First-principles data

According to r2SCAN, SrAl<sub>12</sub> (I4/mmm) has a plasma energy ħω_p of 7.19 eV, an rms band velocity at the Fermi level of 9.51 ×10⁵ m/s, an interconnect figure of merit ρλ of 9.61 ×10⁻¹⁶ Ω m², a minimum plasma frequency of 6.91 eV, a max. plasma freq. of 7.73 eV and a ρλ product along the best axis of 8.55 ×10⁻¹⁶ Ω m².
According to r2SCAN, YbCuPb (P6<sub>3</sub>/mmc) has an ε<sub>2</sub> at 0.5 eV excluding the intraband (Drude) term of 83, an ε<sub>2</sub> at 0.75 eV excluding the intraband (Drude) term of 33, an ε<sub>2</sub> at 1 eV excluding the intraband (Drude) term of 15, an ε<sub>2</sub> at 1.25 eV excluding the intraband (Drude) term of 9.7, an ε<sub>2</sub> at 1.5 eV excluding the intraband (Drude) term of 19 and an ε<sub>2</sub> at 2 eV excluding the intraband (Drude) term of 18.
According to HSE06, KAgFe<sub>2</sub>Cl<sub>8</sub> (P-3m1) has a computed band gap E<sub>g</sub> of 3.08 eV.
At the r2SCAN level, Cm<sub>2</sub>GeMoO<sub>8</sub> (I-4) shows an average electron effective mass of 3.90 m_e.
According to r2SCAN+rVV10, AgTe3 (Im-3m) has a zz component of the Ag electric-field-gradient tensor in its principal axis system of 0.00 ×10²¹ V/m², a zz component of the Te electric-field-gradient tensor in its principal axis system of -43.6 ×10²¹ V/m² and a η of the EFG at Te of 0.00.
According to r2SCAN, MgPd<sub>15</sub>Sb<sub>4</sub> (P4/mmm) has an ε<sub>2</sub> at 3 eV excluding the intraband (Drude) term of 12 and an ε<sub>2</sub> at 5 eV excluding the intraband (Drude) term of 6.4.
According to r2SCAN, Ga-1212 (Sr₂PrCu₂GaO₇) has a DOS effective mass m<sub>d</sub>* of the conduction band of 1.9 m_e, a N<sub>c</sub> at 300 K of 6.6e+19 per cm³, an energy separation to the next conduction band of the same spin of 0.02 eV, a hole effective mass of 0.62 m_e, a DOS effective mass m*<sub>DOS</sub> (holes) of 2.2 m_e and an effective DOS N<sub>v</sub> (T = 300 K) of 8.3e+19 per cm³.
At the HSE06 level, Ag<sub>3</sub>GeO<sub>4</sub> (P-43n) shows a computed band gap in one spin channel of 1.51 eV.
According to r2SCAN, NaSc(SeO3)2 (Pnma) has a number of electrons in occupied 3d states per Sc atom of 1.2, a Sc 3d-band center vs. VBM (occupied states) of -3.35 eV, a number of electrons in occupied 4p states per Se atom of 2.1, a Se 4p-band center vs. VBM (occupied states) of -4.94 eV, a number of electrons in occupied 2p states per O atom of 4.9 and an O 2p-band center vs. VBM (occupied states) of -2.71 eV.
At the r2SCAN level, Ba<sub>6</sub>CmO<sub>8</sub> (Fm-3m) shows an effective DOS N<sub>v</sub> (T = 300 K) of 4.4e+20 per cm³, a splitting between the top valence band and the next same-spin band of 0.00 eV and an absolute energy difference between the majority- and minority-spin VBMs of 0.73 eV.
At the r2SCAN+rVV10 level, C<sub>7</sub>H<sub>6</sub>BFO<sub>3</sub> (P-1) shows an avg. Bader vol. (C) of 10.0 Å³, an avg. Bader vol. (H) of 4.4 Å³, an avg. Bader vol. (B) of 2.0 Å³, an avg. Bader vol. (O) of 17.3 Å³ and an avg. Bader vol. (F) of 15.6 Å³.
According to r2SCAN, CePu<sub>2</sub>S<sub>3</sub> (P-3m1) has a nearest-neighbour Pu–S distance of 2.82 Å and a nearest-neighbour Ce–S distance of 2.88 Å.
According to r2SCAN, titanium dioxide (I4/mmm) has a DOS effective mass m<sub>d</sub>* of the conduction band of 0.75 m_e, a N<sub>c</sub> at 300 K of 1.6e+19 per cm³, an energy offset of the second conduction band from the first of 1.19 eV, a hole effective mass of 1.3 m_e, a DOS effective mass m*<sub>DOS</sub> (holes) of 1.6 m_e and an effective DOS N<sub>v</sub> (T = 300 K) of 4.9e+19 per cm³. In experiments on TiO2 (anatase, I41/amd), the hole mass is 0.8 m_e.
According to r2SCAN+rVV10, Er<sub>7</sub>C<sub>2</sub>NI<sub>12</sub> (P-1) has an E<sub>f</sub> of -1.53 eV per atom.
According to HSE06, Rb<sub>2</sub>BeVS<sub>4</sub> (Fddd) has a computed direct gap E<sub>g</sub>^dir of 1.84 eV.
According to r2SCAN, LaRh<sub>3</sub>Sb<sub>2</sub> (C2/m) has an electronic density of states at the Fermi level N(E<sub>F</sub>) of 0.31 per eV per atom.